Simulation summary

Crystal; Case; Method; Remark; Adsorbate binding energy Eb (more negative = stronger binding) [eV]
H2O adsorption complex on OH-covered amorphous InGaZnO4, with 6.9 OH groups/nm²; non-dissociative adsorption, θ = 0.86 nm⁻²; rev-vdW-DF2//r2SCAN+rVV10; "not checked against measurements; one small patch, and a learned potential made the glass; the surface is metastable, as it has a lower form"; -0.89